Calculated properties

With r2SCAN, we obtain for rhombohedral Ir4MgSc3 (R-3m, No. 166) (remark: metallic, and in good metals electrons carry most of the heat) a bulk modulus divided by modulus of rigidity of 2.13, a longitudinal wave speed c_L of 4.86 km/s, a shear wave velocity of 2.61 km/s, an average sound velocity of 2.91 km/s, a Debye temperature of 344 K and a κ_min of 0.88 W m-1 K-1.
With r2SCAN, we obtain for hexagonal GaMnTaC (P6_3mc, No. 186) a 4p orbital population per Ga atom (occupied states) of 2.3, a centroid of the occupied Ga 4p PDOS (E_F = 0) of -3.47 eV, a 2p orbital population per C atom (occupied states) of 3.4 and a centroid of the occupied C 2p PDOS (E_F = 0) of -4.97 eV.